Simulation summary

When RbNa2MnBr6 [P1] is calculated with r2SCAN+U+rVV10, the magnetic moment at the Mn site is 4.00 μB.
When MgGeF6 [P312] is calculated with DFT (r2SCAN), the principal EFG component Vzz at the Mg site is -0.42 ×10²¹ V/m², the EFG asymmetry parameter η at the Mg site is 0.00, the magnitude of e²qQ/h at the Mg site is 2.01 MHz, the maximum magnesium nuclear quadrupole resonance (NQR) frequency is 0.604 MHz, the principal EFG component Vzz at the Ge site is -0.97 ×10²¹ V/m² and the EFG asymmetry parameter η at the Ge site is 0.00.
We ran r2SCAN+SOC on Ta2Se3S6 [P-1] and found that its energy separation of the spin-split valence bands is 0.00 meV, its valence-band spin-splitting constant is 0.00 eV Å, its conduction band spin-splitting energy is 0.00 meV and its spin-splitting coefficient α for conduction electrons is 0.00 eV Å.
We ran DFT (r2SCAN) on Fe4YbGe2 [P42/mnm] and found that its principal EFG component Vzz at the Fe site is -0.52 ×10²¹ V/m², its EFG asymmetry parameter η at the Fe site is 0.84, its principal EFG component Vzz at the Ge site is 3.90 ×10²¹ V/m², its EFG asymmetry parameter η at the Ge site is 0.82, its magnitude of e²qQ/h at the Ge site is 18.5 MHz and its maximum germanium nuclear quadrupole resonance (NQR) frequency is 2.90 MHz.
When Cu12BaSi6 [R-3m] is calculated with DFT (r2SCAN), the average atomic basin volume of barium from Bader analysis is 26.0 Å3, the average atomic basin volume of copper from Bader analysis is 13.2 Å3 and the average atomic basin volume of silicon from Bader analysis is 15.9 Å3.
We ran r2SCAN+SOC on Ca2SiO4 [P21/m] and found that its energy separation of the spin-split valence bands is 0.00 meV, its valence-band spin-splitting constant is 0.00 eV Å, its conduction band spin-splitting energy is 0.00 meV and its spin-splitting coefficient α for conduction electrons is 0.00 eV Å.
We ran r2SCAN+U on Ag2CrO2(PO4) [C2/m] and found that its absolute difference between majority- and minority-spin VBM energies is 0.43 eV and its spin splitting between the conduction band edges is 1.06 eV.
When SnSbSe4 [C2/m] is calculated with r2SCAN+rVV10, the total DOS at the Fermi energy calculated with SOC is 0.33 per eV per atom.
We ran DFT (r2SCAN) on GaCoNbLi [F-43m] and found that its electron DOS effective mass is 8.5 m0, its 300 K effective density of conduction-band states NC is 6.2e+20 cm⁻³, its energy separation between the two lowest conduction bands is 0.03 eV, its mh* is 0.43 m0, its m*_DOS,h is 1.5 m0 and its Nv at room temperature is 4.5e+19 cm⁻³.
We ran hybrid DFT (HSE06) on TiNa2KF6 [P1] and found that its computed smallest direct gap is 3.40 eV.
When HfTaCr [Imma] is calculated with DFT (r2SCAN), the magnitude of the spin contribution to the chromium magnetic moment in the presence of SOC is 2.17 μB.
We ran DFT (r2SCAN) on Sc3WB7 [Cmcm] and found that its intraband plasma frequency is 1.72 eV, its √⟨v_F²⟩ is 3.25 ×10⁵ m/s, its product of electrical resistivity ρ and carrier mean free path λ is 58.6 ×10⁻¹⁶ Ω m², its minimum plasma frequency is 1.47 eV, its ωp,max is 2.09 eV and its resistivity–mean free path product along the best axis is 41.9 ×10⁻¹⁶ Ω m².
When Ca8PdAu2 [Cm] is calculated with DFT (r2SCAN), the resistivity × MFP, worst axis is 32.4 ×10⁻¹⁶ Ω m².
We ran GW (G₀W₀@r2SCAN) on α-Ga4GeO8 and found that its computed energy band gap is 4.99 eV.
We ran DFT (r2SCAN) on TiCuZn2 [P4/mmm] and found that its d ln μ/d ln V of the magnetic moment μ is 0.89 and its hydrostatic bulk modulus is 123 GPa.
When Ga2PtLi2 [R-3m] is calculated with DFT (r2SCAN), the imaginary dielectric function ε2 (interband only) at 3 eV is 8.4 and the imaginary dielectric function ε2 (interband only) at 5 eV is 7.6.